compound, case, functional, remark, standard Gibbs energy change at 25 °C [kJ/mol]
"the aqueous conversion of [SnF(OH)(H2O)2] (seesaw, singlet) to [SnF(OH)(H2O)] (trigonal pyramidal, singlet)", balanced by liquid water, r2SCAN-D4/SMD//B3LYP-D4 with no outer waters, not checked against measurements, -5.5